Calculated properties

formula; symmetry; functional; remark; computed binding energy of the exciton associated with the optical gap [eV]
Ga3AlN4; Pmn21; the Wannier-Mott model (on r2SCAN's masses and permittivity); by the Wannier-Mott model; 0.08
BeInAl2SiN5; P2_1, #4; the Wannier-Mott model (on r2SCAN's masses and permittivity); by the Wannier-Mott model; 0.16
rhombohedral CsGeBr3; -; the Wannier-Mott model (on r2SCAN's masses and permittivity); by the Wannier-Mott model; 0.04
C6H2O2N4Se9S2; C2, #5; the Wannier-Mott model (on r2SCAN's masses and permittivity); by the Wannier-Mott model; 0.23